tetragonal AlPt3 (space group P4/mbm), Sn atom occupying a Pt lattice site (SnPt) (site 3 of 3), 1 in every 24 substituted by HSE06 (remark: doubtful: a label or description may not fit the structure that was computed) -> substitution energy -0.56 eV
BaLi2SiTe4(100) surface (space group I-42m), 7.5 Å slab by PBEsol -> surface energy 0.30 J/m2
AsHfPZr (space group P-3m1), Y atom occupying a Hf lattice site (YHf), 1 in every 8 substituted by PBEsol -> near-Fermi-level density of states (DOS, window half-width ≈ 0.4 eV) 0.280 states/eV per atom
NbS10Sn2Ti2 (space group C2/m), 2D slab, layer count 1 by MVS -> near-Fermi-level density of states (DOS, window half-width ≈ 0.2 eV) 0.187 states/eV per atom